Simulation summary

bare, unpassivated (110) RuAl, Cl atom (bonded to Al and 2 Ru of the surface) of reacted SiH3Cl (split into SiH (on Ru), 2 × H (on Ru) and Cl (on Al and Ru)), at a coverage of 1.00/nm² by PBEsol ΔSCF on r2SCAN+rVV10 geometries (remark: its lab check passed, but had no case like this; other products may be lower) -> Cl 2p3/2 BE (vs. EF, one-point calibration to experiment) 198.98 eV
interstitial H near the interface of amorphous Al2O3 on amorphous InGa3Zn2O8, 1.3 Å into the amorphous InGa3Zn2O8 from interface 2, bonded to 1 O at charge +1, bonded to 1 Ga + 1 In at charge -1 by HISS (remark: one site in one model; a metastable level in HSE06; not converged with the cell's size; its depth differs with its charge; the same calculation in HSE06 missed its lab check) -> ε(0/-1) − E_VBM, a-InGa3Zn2O8 2.58 eV
the reaction Ti(N(CH3)2)3(NH3)(Cp)* → Ti(N(CH3)2)2(NH3)(Cp)* + N(CH3)2* on N/Ti-terminated TiN(100) by rev-vdW-DF2 (remark: this method missed its lab check; only an estimate, as no saddle converged) -> barrier height from the adsorbed reactant to the transition state 1.39 eV
bare Mo(110), inhibitor layer of acetic acid (bound by AcOH → C2H3O* + O* + ½ H2), 1.54 nm² cell, 0.7 molecules per nm² by r2SCAN+rVV10 (remark: the first product reacted further) -> mean surface-adsorbate C-Mo bond length 2.26 angstrom, mean surface-adsorbate O-Mo bond length 2.22 angstrom, mean Q_Bader of a molecule's largest adsorbed fragment -1.17 e, inhibitor-induced change in the dipole moment of the cell, relative to the uninhibited surface, positive if its positive end points away from the surface 0.22 e Å
bare Ru(0001), reaction C5H7O2* + H2O → Hacac + OH* at a full inhibitor layer of acetylacetone (enol) (bound by Hacac → C5H7O2* + ½ H2; 2.5 per nm²), 1.57 nm² cell, gas at 10 Pa by transition-state theory on optB88-vdW//r2SCAN+rVV10 (remark: r2SCAN+rVV10 missed its lab check on layers' densities and losses; a higher saddle may lie on the way) -> Arrhenius activation energy Ea with the adsorbed state as initial state, T = 250 °C 0.54 eV, decadic logarithm of the rate coefficient in s⁻¹ for reaction out of the adsorbed state at 250 °C 7.7, log10 kr (reverse reaction, kr in s⁻¹) at 250 °C 8.3, log10 of the reaction probability per surface collision at 250 °C -5.7
C2H2 on an initially clean (110) surface of NiAl, adsorbed as the whole molecule, 1.08 per square nanometre by r2SCAN+rVV10 (remark: some Bader basins are ill defined) -> q_ads (Bader, net) -1.57 e
the second intermediate in the aqueous cleavage of the Si-Si bond of Si(OH)2-Si on an edge of a ten-atom cage cut from silicon and capped with H, as on a (100) face (a cluster model of silicon) by HF2⁻, 3 further explicit waters, etchant at 1 mol/L, associative path; at this point: with the bond broken and a new group on the center by B3LYP-D4/C-PCM -> Si–Si(leaving group) distance 4.164 angstrom, Si–F distance to the incoming group 1.626 angstrom, ∠(new ligand–central atom–leaving group) 143 deg
AlCl3 adsorbed on bare monoclinic WO3(001), coverage 0.92 per nm², intact by HSE06-D3//r2SCAN+rVV10 (remark: not checked against measurements; counts from the monomer, though the vapour can be largely dimers) -> adsorption energy (negative if bound) -2.00 eV
amorphous In-Ga oxide (In:Ga = 1:1), O atom (bonded to 2 In and 1 Ga; 3.19 Å from the defect) at interstitial H (charge -1; as H on metal; nearest metals Ga at 1.7 Å, In at 2.0 Å, Ga at 3.3 Å, In at 3.3 Å and In at 3.4 Å) by LAK on r2SCAN geometries (remark: such values missed their lab check; a learned potential made the glass; usually not the lowest form at this charge) -> C_Q(¹⁷O) 3.93 MHz
W(110) (clean surface), reaction Hf(NMe2)4 → C8H23HfN4* + H* (by C-H scission; Hf(NMe2)4 = tetrakis(dimethylamido)hafnium) at a full inhibitor layer of (diethylamino)trimethylsilane (bound by SiMe3(NEt2) → SiC7H18N* + ½ H2; 2.0 per nm²), simulation cell cross-section 1.48 nm² by r2SCAN+rVV10 (remark: an unconfirmed saddle; the inhibitors move aside, over an unknown barrier) -> transition-state Bader charge of the reacting C atom 0.24 e, transition-state Bader charge of the reacting H atom -0.23 e
4H-SiC, Ta substituting for Si, charge-state-specific ground-state geometry by DD-r2SCAN (remark: not checked against measurements) -> minimum eigenvalue of the elastic dipole tensor P(q = +1), electron chemical potential at the VBM (positive for a defect that expands the host) 4.0 eV, intermediate principal value of the force dipole tensor (elastic dipole, positive for dilation of the crystal) in the +1 charge state, EF at the valence band top 13.9 eV, elastic dipole tensor, max. principal value (q = +1, EF at VBM, > 0 for expansion) 13.9 eV
aqueous-phase [Ti(NO2)(OH)3(H2O)], distorted octahedral, singlet, ligand bound by 2 O; ligand, in any protonation state: nitrite by B3LYP-D4/C-PCM with no outer waters -> length of the O–H bond to the most positive H atom 0.971 angstrom, E_ZPE 190.6 kJ/mol, co-ordination number of the titanium centre 6
the reaction RhO(EtCp)* → RhO* + (EtCp)* on Rh(111) by harmonic transition-state theory on rev-vdW-DF2 (remark: this method missed its lab check on barriers; DFT didn't follow the whole path) -> log10(kf/s⁻¹) at 200 °C 4.0, log10(kf/s⁻¹) at 300 °C 5.4, log10(kf/s⁻¹) at 400 °C 6.4, log₁₀(k_−1/s⁻¹), reverse step, per site with θ = 1 for each reacting adsorbate, T = 300 °C 7.0
wurtzite AlN with P replacing N at the 180° domain wall on (21-30), IDB* domain wall, kink-to-kink distance 2½ cells, step carried by the kinks already present, charge state q = 0, planar defect density of 1 per 82 Å² of wall by LDA on r2SCAN+rVV10 geometries (remark: not checked against measurements) -> absolute value of the defect energy difference between the two domains 0.000 eV
CH3OH on the Si-terminated PtSi(011) surface (axes b < a < c) by r2SCAN+rVV10//rev-vdW-DF2 (remark: the same calculation in rev-vdW-DF2 missed its lab check) -> adsorption energy E_ads (negative = bound) -1.03 eV, ΔE_form with CH4, H2O and H2 gases as the energy reference 0.25 eV
surface reaction SiClI2(a) → SiClI(a) + I(a) on the Si termination of TiSi(210) (unit cell axes b < c < a) by RPBE//rev-vdW-DF2 (remark: no saddle, as the path falls straight to the products) -> proposed-path barrier height above the adsorbed initial state 0.08 eV